Task: estimate the r²SCAN result for Ba4PtTi3O12 (P3m1).
Answer: O 2p orbital occupancy per atom 5.1 and DOS-weighted average of E − E<sub>VBM</sub> over occupied O 2p states -3.02 eV

Q: What does r2SCAN+U give for K<sub>2</sub>NiTeO<sub>6</sub> (R3, #146)?
A: The K 3p orbital occupancy per atom is 5.9, the DOS-weighted average of E − E<sub>VBM</sub> over occupied K 3p states is -11.47 eV, the Ni 3d orbital occupancy per atom is 8.0, the DOS-weighted average of E − E<sub>VBM</sub> over occupied Ni 3d states is -3.18 eV, the Te 5s orbital occupancy per atom is 0.7 and the DOS-weighted average of E − E<sub>VBM</sub> over occupied Te 5s states is -8.77 eV.

Q: What does r²SCAN give for the Pd-Cu-Au compound Pd<sub>5</sub>CuAu<sub>4</sub> (P4/mmm, #123)?
A: The Pd 4d orbital occupancy per atom is 9.4, the palladium 4d band centre (filled states only, Fermi level at zero) is -2.12 eV, the Cu 3d orbital occupancy per atom is 9.7, the copper 3d band centre (filled states only, Fermi level at zero) is -2.05 eV, the Au 5d orbital occupancy per atom is 9.7 and the gold 5d band centre (filled states only, Fermi level at zero) is -4.00 eV.

Q: What does r²SCAN give for Ca<sub>6</sub>Mg<sub>5</sub>Al<sub>2</sub>Si<sub>11</sub>O<sub>36</sub> (P1, #1)?
A: The Al 3p orbital occupancy per atom is 0.7, the DOS-weighted average of E − E<sub>VBM</sub> over occupied Al 3p states is -3.58 eV, the Si 3p orbital occupancy per atom is 0.9, the DOS-weighted average of E − E<sub>VBM</sub> over occupied Si 3p states is -4.40 eV, the O 2p orbital occupancy per atom is 5.3 and the DOS-weighted average of E − E<sub>VBM</sub> over occupied O 2p states is -2.54 eV.

Q: What does r²SCAN give for Sr<sub>2</sub>Cu<sub>4</sub>AgSb<sub>3</sub> (strontium copper silver antimonide) (P-4m2, #115)?
A: The Sb 5p orbital occupancy per atom is 4.4 and the antimony 5p band centre (filled states only, Fermi level at zero) is -3.18 eV.

Q: What does r²SCAN give for WMnCoIr (Pmmm)?
A: The W 5d orbital occupancy per atom is 5.0, the tungsten 5d band centre (filled states only, Fermi level at zero) is -3.39 eV, the Mn 3d orbital occupancy per atom is 5.7, the manganese 3d band centre (filled states only, Fermi level at zero) is -2.69 eV, the Co 3d orbital occupancy per atom is 7.8 and the cobalt 3d band centre (filled states only, Fermi level at zero) is -2.50 eV.

Q: What does r2SCAN+rVV10 give for K3Bi3MnSe8 (R-3m)?
A: The K 3p orbital occupancy per atom is 6.0, the DOS-weighted average of E − E<sub>VBM</sub> over occupied K 3p states is -13.62 eV, the Bi 6s orbital occupancy per atom is 2.0, the DOS-weighted average of E − E<sub>VBM</sub> over occupied Bi 6s states is -9.97 eV, the Bi 6p orbital occupancy per atom is 2.3 and the Mn 3d orbital occupancy per atom is 5.3.

Q: What does r²SCAN give for the Ta-V-Ga compound TaV<sub>5</sub>Ga<sub>6</sub> (P2/m, #10)?
A: The Ta 5d orbital occupancy per atom is 4.2, the tantalum 5d band centre (filled states only, Fermi level at zero) is -2.81 eV, the V 3d orbital occupancy per atom is 3.9, the vanadium 3d band centre (filled states only, Fermi level at zero) is -2.05 eV, the Ga 4s orbital occupancy per atom is 1.0 and the gallium 4s band centre (filled states only, Fermi level at zero) is -7.68 eV.